## Ru2Al3 (space group I4/mmm), randomly placed Ru vacancies, 6.0 per 100 lattice sites, or 15% of the Ru sites
GGA-PBEsol results
typical Ru–Ru nearest-neighbor distance: 3.00 Å
typical d<sub>NN</sub>(Ru→Al): 2.48 Å
typical Al–Al nearest-neighbor distance: 2.69 Å

## cubic RuAl (ruthenium aluminide) (space group Pm-3m, #221), random distribution of Al on the Ru sublattice, 2.8 per 100 lattice sites, or 6% of the Ru sites
GGA-PBEsol results
typical Ru–Ru nearest-neighbor distance: 2.96 Å
typical d<sub>NN</sub>(Ru→Al): 2.54 Å
typical Al–Al nearest-neighbor distance: 2.86 Å

## cubic RhAl (rhodium aluminide) (space group Pm-3m, #221), random distribution of Ru on the Rh sublattice, 6.1 per 100 lattice sites, or 12% of the Rh sites
GGA-PBEsol results
typical Ru–Ru nearest-neighbor distance: 3.40 Å
typical d<sub>NN</sub>(Ru→Rh): 2.98 Å
typical d<sub>NN</sub>(Ru→Al): 2.54 Å
typical Rh–Rh nearest-neighbor distance: 2.96 Å
typical d<sub>NN</sub>(Rh→Al): 2.56 Å
typical Al–Al nearest-neighbor distance: 2.95 Å